Simulation summary

TiPd₇ [Fm3̄m, no. 225] by TM => density of states within about 0.4 eV of the Fermi level 1.038 states/eV per atom
Pt₂BiTe₃ [P3̄m1, no. 164], In_{Bi}, 1 in 6 by r2SCAN meta-GGA => density of states within about 0.4 eV of the Fermi level 0.389 states/eV per atom
D011 nickel trialuminide, As_{Al} (3-fold site), 1 in 24 by DFT (PBEsol) => density of states within about 0.4 eV of the Fermi level 0.292 states/eV per atom
SnGe3CSi7 [Cm] by GFN1-xTB (tight binding) => density of states within about 0.4 eV of the Fermi level 0.153 states/eV per atom